Simulation summary

According to derived from first-order quasi-harmonic phonons in HSE06 (with r2SCAN's k-mesh correction), GaLa3O6 (Cmc21, orthorhombic) has a thermoelastic relaxation strength ΔTE (HSE06, T = 300 K) of 14.58 parts per thousand.
At the derived from first-order quasi-harmonic phonons in HSE06 (with r2SCAN's k-mesh correction) level, LaSi3N5 (P212121) shows a thermoelastic relaxation strength ΔTE (HSE06, T = 300 K) of 3.36 parts per thousand.
According to derived from first-order quasi-harmonic phonons in HSE06 (with r2SCAN's k-mesh correction), Mg4B6O12Te (I-43m, cubic) has a thermoelastic relaxation strength ΔTE (HSE06, T = 300 K) of 1.37 parts per thousand.
According to derived from first-order quasi-harmonic phonons in HSE06 (with r2SCAN's k-mesh correction), wurtzite-kesterite ZnAg2SiS4 has a thermoelastic relaxation strength ΔTE (HSE06, T = 300 K) of 11.06 parts per thousand.
According to derived from first-order quasi-harmonic phonons in HSE06 (with r2SCAN's k-mesh correction), Si3PON5 (P21, monoclinic) has a thermoelastic relaxation strength ΔTE (HSE06, T = 300 K) of 0.23 parts per thousand.
At the derived from first-order quasi-harmonic phonons in HSE06 (with r2SCAN's k-mesh correction) level, ThLa2Si6CN10 (Cmm2, orthorhombic) shows a thermoelastic relaxation strength ΔTE (HSE06, T = 300 K) of 2.25 parts per thousand.
According to derived from first-order quasi-harmonic phonons in HSE06 (with r2SCAN's k-mesh correction), thortveitite (scandium disilicate) has a thermoelastic relaxation strength ΔTE (HSE06, T = 300 K) of 1.50 parts per thousand.
According to derived from first-order quasi-harmonic phonons in HSE06 (with r2SCAN's k-mesh correction), SrLa2Si6ON10 (P4bm) has a thermoelastic relaxation strength ΔTE (HSE06, T = 300 K) of 2.38 parts per thousand.